DFT results

## GaLa2Sb (space group Cmcm)
r2SCAN+rVV10 results
D(EF) with spin-orbit interaction: 0.46 per eV per atom

## Sc4GeCSb (space group Cmcm)
r2SCAN results
D(EF) with spin-orbit interaction: 0.68 per eV per atom

## Ca2AuBi (space group P4/mmm)
r2SCAN+rVV10 results
D(EF) with spin-orbit interaction: 0.35 per eV per atom

## NiY2Sb (space group Pnma)
r2SCAN results
D(EF) with spin-orbit interaction: 0.77 per eV per atom

## Sn2Ag4Mg3 (space group C2/m)
r2SCAN results
D(EF) with spin-orbit interaction: 0.25 per eV per atom

## PtPd7Fe4 (space group P-1)
r2SCAN results
D(EF) with spin-orbit interaction: 0.69 per eV per atom

## V7Ta3Si6 (space group P-62m)
r2SCAN results
D(EF) with spin-orbit interaction: 0.54 per eV per atom
E_coh (SOC): 5.81 eV per atom

## ScRu2IrC (space group P4/mmm)
r2SCAN results
D(EF) with spin-orbit interaction: 0.29 per eV per atom
E_coh (SOC): 6.41 eV per atom

## AgPt4La2Ge3 (space group P-4m2)
r2SCAN results
D(EF) with spin-orbit interaction: 0.47 per eV per atom

## Ga3Au4CaBa2 (space group P-4m2)
r2SCAN results
D(EF) with spin-orbit interaction: 0.55 per eV per atom

## NpSbS (space group P4/nmm)
r2SCAN results
D(EF) with spin-orbit interaction: 0.06 per eV per atom

## PtNiSrGe2 (space group I-4m2)
r2SCAN results
D(EF) with spin-orbit interaction: 0.59 per eV per atom